Computed values

| Crystal | System | Functional | Remark | Energy of the crystal that it was cut from relative to the bulk α (corundum, R-3c) phase [meV per cation] |
|---|---|---|---|---|
| a free-standing (001) film of 6 cation layers cut from θ (C2/m) Al2O3 | indexed on a 11.8 × 2.9 × 5.6 Å cell, in-plane lattice relaxed, with areas as cut, bare | LDA on r²SCAN+rVV10 geometries | not checked against measurements | 127.8 |